Calculated properties

- Al2GaScO6 (R3), neutral V_Al center (site 1 of 2), relative to the pure elements, supercell of 40 atoms: PBEsol formation enthalpy 12.18 eV
- magnesium monoxide (F-43m), neutral O_i center, 32-atom cell, O-rich growth conditions: rSCAN (remark: doubtful: it includes the strain energy of another functional's geometry) formation enthalpy 1.43 eV
- TaNbC (P3m1), neutral O interstitial, 27-atom cell, from the pure elements: SCAN (remark: doubtful: it includes the strain energy of another functional's geometry) formation enthalpy -2.60 eV
- HfSnO4 (P-421m), neutral Hf vacancy, 48-atom cell, from the pure elements: PBEsol formation enthalpy 17.70 eV
- AlSrGe (P-6m2), neutral V_Sr center, relative to the pure elements, supercell of 24 atoms: PBEsol formation enthalpy 2.48 eV
- GaAlN2 (P3m1), neutral O interstitial, 48-atom cell, from the pure elements: MACE-MPA-0 (machine-learned potential) formation enthalpy 1.25 eV
- Ga6P3As2Sb (P3m1), neutral V_Ga center (next to 1 As and 3 P), relative to the pure elements, supercell of 36 atoms: PET-OMat-S (machine-learned potential) formation enthalpy 3.18 eV
- NaSi2 (P4132), neutral Na vacancy, 24-atom cell, Na-rich: AM05 (remark: doubtful: it includes the strain energy of another functional's geometry) formation enthalpy 1.75 eV
- PdRuSi4 (R-3m), neutral V_Pd center, relative to the pure elements, supercell of 24 atoms: PBE formation enthalpy 1.98 eV
- rock-salt SnTe (Fm-3m), neutral Te vacancy, 32-atom cell, Te-rich: PET-OMat-S (machine-learned potential) formation enthalpy 1.79 eV
- 2H-tungsten(IV) sulfide, neutral W_i center, 24-atom cell, S-rich growth conditions: SevenNet-0 (machine-learned potential) (remark: doubtful: it includes the strain energy of another functional's geometry) formation enthalpy 5.11 eV
- TaSi2 (P3112), neutral Si vacancy, 27-atom cell, Si-rich: PET-OMat-S (machine-learned potential) formation enthalpy 1.77 eV